First-principles data

We ran ωB97M-V//PBE0-D3(BJ) on the gas-phase reaction Hf(OMe)4(NHMe2) → Hf(OMe)4 + HNMe2 (remark: not checked against measurements) and found that its ΔrG (500 K, 1 bar) is -4 kJ mol⁻¹ and its ΔrG (700 K, 1 bar) is -36 kJ mol⁻¹.
We ran ωB97M-V//PBE0-D3(BJ) on the gas-phase reaction Li(iPr-amd) + H2O → Li(OH) + HiPr-amd (iPr-amd: N,N'-diisopropylacetamidinato) (remark: not checked against measurements) and found that its ΔrG (500 K, 1 bar) is 24 kJ mol⁻¹ and its ΔrG (700 K, 1 bar) is 20 kJ mol⁻¹.